{"compound": "(101) surface of α-cristobalite SiO2 with 4.9 Q³ silanols/nm²", "system": "band of the Hf-O stretch of OH bonded to Hf (mixed with the bend of OH bonded to Hf; the 2nd highest in wavenumber of 3 such; one mode per cell) at the reacting site before the step Hf-O-H* + SiCl4 → Hf-O-SiCl3* + HCl (earlier: HfCl4 binds at O-H and loses Cl as HCl, then H2O replaces the grafted group's Cl with OH, releasing HCl (three times)), 1.6 nm² surface cell", "method": "rev-vdW-DF2", "remark": "not checked against measurements; less sure, as it couples to atoms that were held", "infrared intensity (per cell, field normal to the surface) [km/mol]": 1.1}
{"compound": "otherwise H-saturated Si(110) surface", "system": "band of the scissor of PH2 bonded to Si (one mode per cell) at the reacting site after the step PH3(g) → PH2* + H* (at two bonded surface atoms (bare Si and bare Si)), 1.3 nm² surface cell", "method": "r2SCAN+rVV10", "remark": "not checked against measurements; this method's intensities are noisy on Si and Ge, and weak ones by twofold or more; the product may have lower forms", "infrared intensity (per cell, field normal to the surface) [km/mol]": 1.4}